| Compound | Symmetry | Case | Functional | Remark | Result |
|---|---|---|---|---|---|
| NaHgSe | C2/m | - | PBEsol | doubtful | average electronic part of the relative permittivity 6.984; direction-averaged n(0) 2.643 |
| SrZrPd2 | P4/mmm | -0.5% biaxial strain in the (001) plane | PBEsol | doubtful: the k-mesh, or the interpolation on it, may be too coarse | atomic volume 21.3 Å3/atom |
| rhombohedral KNbO₃ | - | +2% biaxial strain in the (11-20) plane | HSE06 | - | calculated minimum direct band gap 4.714 eV |
| SbTaO₄ | Pnc2 | - | SCAN | doubtful: it includes the strain energy of another functional's geometry | formation enthalpy -2.34 eV per atom |